Computed values

compound; space group; system; theory; remark; electron work function [eV]; experiment
BiSbTe3; R3m; 2D sheet, layer count 2; LDA+SOC; -; 5.07; -
CuTh2; -; (101)-oriented film, about 9 Å thick, with gold in place of the outermost copper; r2SCAN; -; 3.31; -
NbS2; -; neutral S_Nb center in a sheet, 36 atoms per supercell; PBE; -; 6.01; -
AlB2-type YSi2(11-20) surface; -; d_slab = 6.1 Å; PBEsol; -; 4.07; YSi2 (phase not stated): work function 3.48 eV (thermionic emission)
ordered Hf0.5Ti1.5N(0 1 0) surface; Amm2; d_slab = 3.5 Å; PBEsol; -; 3.82; -
V2ZrN3(10-10) surface; P-3m1; d_slab = 10.4 Å; PBEsol; -; 4.34; -
RuO2(1 0 0) surface; P42/mnm; d_slab = 8.9 Å; PBEsol; -; 5.66; RuO2 (P42/mnm): work function 5.1 eV
Zn2NCl; R3m; 2D sheet, layer count 2; PBE+D3(BJ); doubtful: the k-mesh, or the interpolation on it, may be too coarse; 3.67; -